DFT results

crystal & symmetry & case & theory & remark & result & experiment \\
\hline
WC-type molybdenum phosphide & - & - & rSCAN & - & average DOS within approximately ±0.2 eV of the Fermi level 0.381 states/eV per atom; mean carrier speed at the Fermi energy 6.295 10⁵ m/s & - \\
KLaSn$_{2}$Te$_{6}$ & P4/mmm, No. 123 & - & r²SCAN & doubtful: it includes the strain energy of another functional's geometry & formation enthalpy -0.6 eV atom⁻¹ & - \\
hcp nickel & - & - & GGA-PBE & doubtful & net magnetic moment μ 0.6 Bohr magnetons per atom & Ni (Fm-3m): saturation moment per atom 0.6 μB (bulk) \\
ordered Al$_{0.5}$Ga$_{0.5}$P & P$\bar{4}$m2, No. 115 & - & LDA & - & cell volume per atom 20 Å³/atom & - \\
zincblende gallium antimonide & - & - & GGA-PBE & - & formation enthalpy -0.2 eV atom⁻¹ & formation enthalpy -43.9 kJ/mol (zincblende, 300 K) \\
ordered Ga$_{0.2}$Al$_{0.8}$As & Imm2, No. 44 & +0.5% axial strain in the [001] direction & LDA & - & a 3.985 Å; unit-cell parameter b 19.91 Å; length of lattice vector c 5.662 Å; ρ$_{calc}$ 4.084 g/cc; average distance from each atom to its closest neighbor 2.441 Å; distance from aluminum to the closest atom in its first coordination shell 2.444 Å & - \\
Cs$_{2}$InScH$_{6}$ & Fm$\bar{3}$m, No. 225 & - & MACE-MPA-0 (machine-learned potential) & - & cell volume per atom 19 Å³/atom & - \\
Mg$_{2}$HgS$_{2}$Se & Cm, No. 8 & - & r²SCAN & - & B$_{0}$ 56 GPa & - \\
HfTi$_{3}$NbN$_{5}$ & R3m, No. 160 & biaxially strained by -1% in the (0001) plane & GGA-PBE & - & cell volume per atom 10 Å³/atom & - \\
PtPdSi$_{2}$ & Pmn2$_{1}$, No. 31 & biaxially strained by +1.6% in the (001) plane & LDA & - & average DOS within approximately ±0.2 eV of the Fermi level 0.228 states/eV per atom; E$_{strain}$ 6.197 meV atom⁻¹; mean in-plane stress σ$_{∥}$ (positive = tensile) 4.164 GPa & - \\
CdZn3Se3Te & Cm & -1.2% uniaxial strain along [010] & HSE06@PBE & - & calculated VBM–CBM gap 1.1 eV & - \\
LiNbTeO$_{6}$ & R3, No. 146 & - & HSE06@PBE & - & calculated minimum direct energy gap 4.156 eV & - \\
RuNiGeSi & Pm, No. 6 & biaxially strained by -3% in the (001) plane & GGA-PBEsol & - & average DOS within approximately ±0.2 eV of the Fermi level 0.335 states/eV per atom & - \\
diniobium nitride (Nb$_{2}$N) & P$\bar{3}$m1, No. 164 & - & GGA-PBEsol & - & cell volume per atom 13 Å³/atom & - \\
Pb4TeSeS2 & Fmm2 & - & GGA-PBEsol & - & formation enthalpy -0.3 eV atom⁻¹ & - \\
Ga$_{3}$PAs$_{2}$ & P3m1, No. 156 & - & rSCAN & - & calculated minimum direct energy gap 0.995 eV & - \\